BaO(100) [Fm-3m]/GeTe(100) [Fm-3m] interface by r²SCAN+rVV10 → work of separation 0.77 J/m², shortest distance across 1.79 Å, interface dipole -2.51 eV
Hf(10-11) [P6₃/mmc]/MgO(100) [Fm-3m] interface by r²SCAN+rVV10 with HSE06 band edges (remark: this method failed a lab check: a barrier's change between two metals on one substrate) → electron barrier 2.13 eV, hole barrier 4.56 eV
NdS₂(100) [P2₁/c]/MgGeAs₂(001) [I-42d] interface by r²SCAN+rVV10 → work of separation 0.83 J/m², shortest distance across 2.51 Å, interface dipole -0.14 eV
MoTeSe on PtSSe by HSE06 with r²SCAN's spin-orbit shift → computed lower sheet's gap 2.111 eV, computed upper sheet's gap 1.592 eV
Ti₃AlC₂/6H-SiC(000-1) stack by DFT (r2SCAN) → interface energy -1.76 J/m²
crystalline Ta₃TiC₄ on top of a-ZrO₂, with 4.5 interfacial O atoms per nm² by DFT (r2SCAN) (remark: a learned potential made the glass; this method failed its lab check) → effective work function 3.743 eV
FeCo(110) [Pm-3m]/YScO₃(001) [Pnma] interface by r²SCAN+rVV10 (remark: this method failed a lab check: work of separation) → work of separation 1.93 J/m²
TaN(100) [Fm-3m]/HfZrO₄(001) [P2₁] [ferroelectric hafnia (100)] interface by r²SCAN+rVV10 (remark: this method failed a lab check: work of separation) → work of separation 2.53 J/m²
Fm-3m YB12(110) on Cmc21 Si2N2O(110) by r²SCAN+rVV10 → shortest distance across 1.56 Å, interface dipole 1.26 eV
MgSe₂(100) [Pa-3]/Ca₄P₂O(001) [I4/mmm] interface by r²SCAN+rVV10 → work of separation 0.98 J/m², shortest distance across 2.29 Å, interface dipole 1.08 eV
Cu(111) on LaInO3(001) (orthorhombic perovskite structure) by r²SCAN+rVV10 → spacing 1.74 Å
Na(110) bonded to YF₃(001) (β-YF3 structure) by r²SCAN+rVV10 → spacing 1.74 Å